Simulation summary

Crystal, Case, Functional, Remark, Result
van der Waals stack of two identically oriented H-MoTe₂ monolayers arranged as AbA BcB, "strain: -4% biaxial, stacking order: bottom → top, anions: uppercase", r²SCAN+rVV10, not checked against measurements, interlayer distance between facing atomic planes 3.663 angstrom; change in electrostatic potential from the bottom vacuum to the top vacuum -31.6 mV; in-plane rigid-layer mode frequency 13.3 cm^-1; rigid-layer compressional mode frequency 22.9 cm^-1; valence band splitting at the K point (top two bands) 38 meV; atom-averaged electrostatic potential of the upper layer minus that of the lower layer -29.1 mV
an antiparallel bilayer of HfSe2 in AbC AcB stacking, "under a vertical pressure of 1 GPa, sites lettered from the bottom, anions in capitals", r²SCAN+rVV10, not checked against measurements, interlayer distance between facing atomic planes 3.057 angstrom; change in electrostatic potential from the bottom vacuum to the top vacuum 70.6 mV; in-plane rigid-layer mode frequency 14.0 cm^-1; rigid-layer compressional mode frequency 32.4 cm^-1; atom-averaged electrostatic potential of the upper layer minus that of the lower layer 58.2 mV; net number of electrons transferred per unit area from the lower layer to the upper layer -1.67 ×10¹² cm⁻²
"single-layer MoSe₂ capped with one H-WSTe layer (Te-W-S, S outermost) in AbA-BaB stacking order", "sites labeled bottom to top, uppercase for anions and lowercase for cations, strained to the same lattice parameter", rev-vdW-DF2, not checked against measurements; sensitive to the choice of valence shells, interlayer distance between facing atomic planes 3.299 angstrom
Ab Bc-stacked BN bilayer at 0° twist, "2 GPa out-of-plane compression, bottom-to-top site notation, anions capitalized", rev-vdW-DF2, not checked against measurements; sensitive to the choice of valence shells, interlayer distance between facing atomic planes 3.131 angstrom